Ti6Ru5Ir(001) surface in Immm (slab thickness = 12.9 Å) was studied in r2SCAN+SOC, where its calculated VBM–CBM gap equals 0.00 eV.

An atomically thin sheet of In2TeS in R3m (2-layer-thick film) was studied in HSE06+D3 (remark: doubtful), where its ionisation energy equals 6.13 eV.

Within optB88-vdW, Ca3Pd2As4(001) surface in C2/m (slab thickness = 16.1 Å) is found to have a vacuum work function of 4.32 eV.

A neutral iodine-on-vanadium antisite defect in a sheet of MgVI4 (36-atom host supercell) was studied in DFT (PBEsol), where its ionisation energy equals 4.65 eV.

Copper on the lithium site in Li3SrTa4O12 in Im-3 (site fraction 1/6) was studied in WC (remark: doubtful: it includes the strain energy of another functional's geometry), where its energy of substitution equals 3.58 eV.

NaAuI3 in C2/m was studied in PET-MAD-S 1.6+D3(BJ) (machine-learned potential), where its minimum optical phonon frequency ω_min at the Γ point (imaginary modes negative) equals 21.94 cm^-1.

Within DFT (PBEsol), U2Pt2In in P4/mbm (remark: not the ground state) is found to have a magnetization M of 0.68 μB per atom.

Within r2SCAN meta-GGA, the (100) surface of CaPtGeSi2 in I4mm (12.8 Å film) is found to have an average nearest-neighbor distance of 2.545 Å, a film thickness t from the outermost nuclear positions of 10.97 Å and a separation of the closest pair of atoms of 2.301 Å.

Within r2SCAN meta-GGA, phosphorus on the sulfur site in BiGaO2S in P4mm (site fraction 1/6) is found to have a unit-cell parameter a of 3.784 Å, a cell length c of 5.690 Å, an average distance from the dopant site to its nearest neighbor of 2.285 Å and an atomic volume change ΔΩ/Ω_0 of 0.632 %.

NbRh2Al in P4/mmm was studied in DFT-LDA (remark: doubtful: it includes the strain energy of another functional's geometry), where its E_form equals -0.79 eV per atom.

A film, in (001) orientation, of Hf2IrPd (slab thickness of about 9 Å, surface indexed in the ordered cell) was studied in DFT-LDA, where its vacuum work function equals 3.99 eV.

HfTiN(001) surface in C2/m (slab thickness = 4.8 Å) was studied in HSE06 hybrid DFT (remark: doubtful: the average over energy may be far from the value at the Fermi level itself, and can even change the other way), where its DOS near E_F (about ±0.2 eV) equals 0.273 states/eV per atom.

Oxygen on the fluorine site in Cs2NaTlF6 in Fm-3m (doped with 16.7% oxygen) was studied in HSE06 hybrid DFT (remark: doubtful: the run may have ended in a false, metastable or unconverged electronic or spin state), where its calculated widest gap in the density of states around E_F equals 3.027 eV and its calculated occupied-unoccupied gap equals 0.000 eV.

Within SevenNet-0 (machine-learned potential), a neutral Y vacancy in Y2Ir4Ge3Si in P-4m2 (40-atom cell, from the pure elements) is found to have an energy of formation of 3.96 eV.

Within MACE-MPA-0 (machine-learned potential), antimony on the vanadium site in C15 TaV2 (site fraction 1/16) is found to have an energy of substitution of 0.03 eV.

Within rMS-RPBEl, W substituting for Ti in TiFe3C in Pm-3m (1 in 8) is found to have a DOS near E_F (about ±0.4 eV) of 0.575 states/eV per atom.

Fe3WB4 in Pc was studied in PBEsol+DMFT, where its calculated VBM–CBM gap equals 0.00 eV.

Within DFT-LDA, MgSc3Ni2 in P4/mmm (remark: doubtful: it includes the strain energy of another functional's geometry) is found to have an E_form of -0.34 eV per atom.

Within PET-MAD-S 1.6 (machine-learned potential), V7WMo4Pd4 in I4mm is found to have a V/N of 14.5 Å^3/atom.

NiAgCu4(10-10) surface in P-3m1 (slab thickness = 6.7 Å) was studied in SevenNet-l3i5 (machine-learned potential), where its surface formation energy equals 1.20 J/m2.

Within HSE06 hybrid DFT, LaYCu2(110) surface in Fm-3m (slab thickness = 7.5 Å) (remark: doubtful) is found to have a DOS near E_F (about ±0.2 eV) of 0.756 states/eV per atom.

Within r2SCAN meta-GGA, the (11-20) surface of RhCo3Pt in R3m (6.5 Å film) is found to have a magnetization M of 1.47 μB per atom.

Within r2SCAN meta-GGA, ZrTiSb2(100) surface in P2_1 (slab thickness = 11.0 Å) is found to have an average nearest-neighbor distance of 2.834 Å, a film thickness t from the outermost nuclear positions of 10.02 Å and a separation of the closest pair of atoms of 2.785 Å.

Within DFT (PBEsol), NbRu4CuAl4(010) surface in Amm2 (slab thickness = 8.4 Å) is found to have a calculated VBM–CBM gap of 0.00 eV.